First-principles data

We ran PBEsol+DMFT on the (001) surface of CrAl12 [Im-3] (11.2 Å film) and found that its largest long-lived d-shell local moment in the paramagnetic state is 0.825 μ_B, its largest instantaneous d-electron local moment is 2.166 μ_B and its quasiparticle mass enhancement is 1.234. We ran HSE06 on a Ni_Ta center in Ba3O9SrTa2 [P-3m1, no. 164] (1 in 4) (remark: doubtful) and found that its calculated largest spacing between adjacent energy levels near the Fermi level is 2.419 eV. When a (100) film of ScAuAg (about 9 Å thick, with Zn for the outermost Ag) is calculated with PBEsol, the density of states within about 0.2 eV of the Fermi energy is 0.415 states/eV per atom. We ran r2SCAN+SOC on a neutral Cu-on-Ag antisite (site 4 of 4) in Ag8Cu [P-3m1] (36-atom cell) and found that its density of states within about 0.4 eV of the Fermi energy is 0.256 states/eV per atom. We ran HSE06 on a (001)-oriented surface of CuIrRu [P4/nmm, no. 129] (10.8 Å film) and found that its work function Φ is 5.20 eV. We ran r2SCAN on a neutral Ge_Au center (site 3 of 3) in AlAu4Ba2Ge3 [P-4m2, no. 115] (30-atom cell, from the pure elements) and found that its defect formation energy is 0.48 eV. When a neutral v_Si center in SSiU [P4/nmm, no. 129] (24-atom cell) is calculated with PBEsol, the average outward relaxation of the first-neighbor shell around the defect is 0.092 Å and the largest atomic shift in the host crystal is 0.092 Å. We ran PBEsol on the (101) surface of RbCo2Se2 [I4/mmm] (11.0 Å film) and found that its net spin moment is 0.17 Bohr magnetons per atom. When the (100) surface of BaCu2Sb2 [P4/nmm] (4.6 Å film) is calculated with r2SCAN, the work function Φ is 3.62 eV. When the (10-10) surface of SrPtIn [P-62m] (19.7 Å film) is calculated with r2SCAN, the mean distance to the closest neighbouring atom is 2.934 Å, the separation of the film's two opposite outermost atomic planes is 18.57 Å and the minimum distance between any two atoms is 2.734 Å. When a (100)-oriented surface of Cl4HNa5 [I4/mmm, no. 139] (3.9 Å film) is calculated with HISS, the ionization potential is 6.48 eV. When the (11-20) surface of Cd4HgS4Se [R3m] (6.2 Å film) is calculated with PBEsol, the ionization potential is 5.73 eV. We ran PBEsol on Zr substituting for Zn in ZnTe [F-43m] (1 in 16) and found that its ΔE_sub is 1.42 eV. We ran PBEsol on B3Br2ClO9Sn6 [R3, no. 146] and found that its calculated band gap Eg is 2.58 eV. When a (10-10)-oriented surface of CMo2Pt [P-3m1, no. 164] (10.0 Å film) is calculated with HSE12s, the calculated band gap Eg is 0.00 eV. When a neutral v_Sb center in antimony monophosphide [P-1, no. 2] (36-atom cell) is calculated with HSE06+D3(BJ) (remark: doubtful: the cells may differ in a second way, such as a distortion that only some of them made, so their differences needn't come from the stated change), the density of states within about 0.4 eV of the Fermi energy is 0.109 states/eV per atom. We ran mBEEF on a (110)-oriented surface of HfInSc2 [P4/mmm, no. 123] (6.9 Å film) (remark: doubtful: it includes the strain energy of another functional's geometry) and found that its surface energy is 1.24 J/m². We ran r2SCAN on a neutral v_K center (3-fold site) in As4K7Nb [Pmn21, no. 31] (24-atom cell) and found that its average outward relaxation of the first-neighbor shell around the defect is 0.093 Å and its largest atomic shift in the host crystal is 0.279 Å. When Co10Ir5Rh [C222, no. 21] is calculated with r2SCAN, the mean nearest-neighbour (NN) distance of iridium for a coordination number of 12 is 2.608 Å. When Si substituting for Ge in Ga2GeS [I-42d] (1 in 8) is calculated with AM05, the calculated largest spacing between adjacent energy levels near the Fermi level is 0.797 eV and the calculated energy separation between the highest filled and lowest empty states is 0.797 eV. When a neutral H interstitial in Pt3Sn2 [Cmcm] (30-atom cell) is calculated with PBEsol, the density of states within about 0.4 eV of the Fermi energy is 0.366 states/eV per atom. We ran MACE-MPA-0 (machine-learned potential) on a neutral Ni-on-Si antisite in CaCoNiSi2 [I-4m2] (25-atom cell, from the pure elements) and found that its defect formation energy is 1.53 eV. When a sheet of Zr2Sn3S3Se7 [Cm] (2 layers) is calculated with HSE06+D3(BJ) (remark: doubtful: this k-mesh is coarse for a metal), the ionization potential is 6.51 eV. When Sc6WSb2 [P31m] is calculated with r2SCAN, the lattice constant a is 7.601 Å and the c-axis length is 4.126 Å.